Computed values

crystal, case, theory, remark, result
"F/NH-terminated amorphous Si3N4 (4.3 F nm⁻², 4.3 NH nm⁻²)", "reaction Mo(CO)6 → Mo(CO)5* + CO, 1.16 nm² cell", r²SCAN+rVV10, one patch of a glass that a learned potential made; the slab has a lower form, Mo-N distance at the transition state (a bond that the reaction forms) 3.07 Å; Mo-C distance at the transition state (a bond that the reaction breaks) 2.95 Å; lower bound on the transition state's imaginary frequency 88 cm-1; zero-point correction to the transition-state energy (relative to the separated reactants) -0.02 eV
bare Ru(0001) surface, "reaction Mo(NMe2)4 → Mo(NMe2)3* + NMe2* (Mo(NMe2)4 = tetrakis(dimethylamido)molybdenum), 1.01 nm² cell", r²SCAN+rVV10, a structure isn't fully relaxed; crowded by its periodic images, Mo-N distance at the transition state (a bond that the reaction breaks) 2.81 Å; lower bound on the transition state's imaginary frequency 68 cm-1